First-principles data

compound  case  method  remark  thermodynamic energy threshold E_thr at 0 K [eV]
the gas-phase dissociative ionization e⁻ + SbOF2 → SbF2⁺ + O + 2 e⁻  -  r2SCAN-D4//ωB97X-D3(BJ)  not checked against measurements  12.04
reaction GaCl2(NC4H8)(g) + e⁻ → GaCl2⁺(g) + NC4H8(g) + 2e⁻  ligand: pyrrolidino  PBE0-D3(BJ)//ωB97X-D3(BJ)  not checked against measurements  11.11
gas-phase negative ion production via e⁻ + CH2=NH → HCNH + H⁻  parent molecule: methanimine  PBE0-D3(BJ)//ωB97X-D3(BJ)  not checked against measurements  3.34
PbO + O⁺ + 2e⁻ channel in the electron ionization of gas-phase PbO2  -  PBE0-D3(BJ)//ωB97X-D3(BJ)  not checked against measurements  15.48
MoH + F⁻ channel of DEA to gaseous MoHF  -  ωB97M-V//ωB97X-D3(BJ)  not checked against measurements  1.76
ion-pair process e⁻ + HfF3(NH3) → [HfF3]⁻ + [NH3]⁺ + e⁻ (gas phase)  -  CCSD(T)//ωB97X-D3(BJ)  not checked against measurements  9.70
gas-phase dissociative electron attachment e⁻ + Ge(vinyl)3 → Ge(vinyl)2⁻ + C2H3  -  B2GP-PLYP-D3(BJ)//ωB97X-D3(BJ)  not checked against measurements  1.40
gas-phase dissociative ionization e⁻ + Et2S → CH3CH2SCH2CH2⁺ (rearranged) + H + 2 e⁻  parent molecule: diethyl sulfide  r2SCAN-D4//ωB97X-D3(BJ)  not checked against measurements  10.20
polar dissociation of an isolated GeHI2 molecule to GeHI⁺ and I⁻ by electron impact  -  PBE0-D3(BJ)//ωB97X-D3(BJ)  not checked against measurements  7.45
the gas-phase ion-pair formation e⁻ + In(SiMe3)Cl2 → InCl2⁻ + SiMe3⁺ + e⁻  -  ωB97M-V//ωB97X-D3(BJ)  not checked against measurements  5.66
the gas-phase dissociative electron attachment e⁻ + PhNHMe → C7H8N⁻ (SMILES C[N]c1ccccc1) + H  parent molecule: N-methylaniline  CCSD(T)//ωB97X-D3(BJ)  not checked against measurements  2.17
the gas-phase dissociative electron attachment e⁻ + GaH(NMe3) → Ga(NMe3) + H⁻  -  CCSD(T)//ωB97X-D3(BJ)  not checked against measurements  2.19